## non-crystalline In–Ga–Zn oxide with [In]:[Ga]:[Zn] = 1:2:1, O atom (bonded to 1 In and 2 Ga; 3.12 Å from the defect) at an O vacancy holding one H (charge -1; as H on metal; the missing O was bonded to 1 In, 1 Ga and 1 Zn; nearest metals In at 1.6 Å, Zn at 1.9 Å, Ga at 2.1 Å, Ga at 3.1 Å and Ga at 3.3 Å)
LAK on r2SCAN geometries results
remark: such values missed their lab check; a learned potential made the glass; it may ionize in a larger cell; metals trap two of the electrons, and in HSE06 such forms are almost never as stable as charge +1; includes a lasting rearrangement of the glass
C_Q (e²qQ/h) of ¹⁷O: 4.85 MHz

## amorphous In-Ga-Zn oxide (In:Ga:Zn = 1:4:1), O atom (bonded to 3 Ga and 1 Zn; 2.95 Å from the defect) at an O vacancy (charge 0; the missing O was bonded to 1 In, 2 Ga and 1 Zn; nearest metals Ga at 1.5 Å, Zn at 1.8 Å, In at 2.3 Å, Ga at 2.8 Å and Zn at 3.1 Å)
HSE06 on r2SCAN geometries results
remark: such values missed their lab check; a learned potential made the glass
C_Q (e²qQ/h) of ¹⁷O: -3.62 MHz

## non-crystalline In–Ga–Zn oxide with [In]:[Ga]:[Zn] = 3:1:1, O atom (bonded to 3 In and 1 Zn; 3.66 Å from the defect) at an O vacancy holding one H (charge -1; as H on metal; the missing O was bonded to 2 In and 2 Zn; nearest metals Zn at 1.9 Å, In at 2.2 Å, In at 2.3 Å, Zn at 2.3 Å and Zn at 3.0 Å)
r2SCAN results
remark: such values missed their lab check; a learned potential made the glass; it may ionize in a larger cell; metals trap two of the electrons, and in HSE06 such forms are almost never as stable as charge +1; the sign means little, as η is near 1
C_Q (e²qQ/h) of ¹⁷O: -2.02 MHz
asymmetry parameter η of the electric field gradient tensor: 0.94

## non-crystalline In–Ga–Zn oxide with [In]:[Ga]:[Zn] = 3:2:1, O atom (bonded to 2 In and 2 Zn; to 3 In and 2 Zn without the defect; 2.28 Å from the defect) at an O vacancy (charge +2; the missing O was bonded to 1 In, 1 Ga and 1 Zn; nearest metals Ga at 2.1 Å, Zn at 2.1 Å, In at 2.2 Å, Ga at 3.1 Å and Ga at 3.3 Å)
HSE06 on r2SCAN geometries results
remark: such values missed their lab check; a learned potential made the glass
C_Q (e²qQ/h) of ¹⁷O: 1.97 MHz